Ni2CuAl4 intermetallic (space group R-3m); r²SCAN; volume: 13.3 Å³/atom
TlPrCdSe3 (thallium praseodymium cadmium selenide) (space group Cmcm); MACE-MPA-0 (machine-learned potential); shear modulus (Hill average): 6.86 GPa; Young's modulus (Hill average): 18.60 GPa; Poisson's ratio (Hill average): 0.355; longitudinal speed of sound in a polycrystal: 2.228 km/s; transverse speed of sound in a polycrystal: 1.056 km/s; elastic Debye temperature: 112.3 K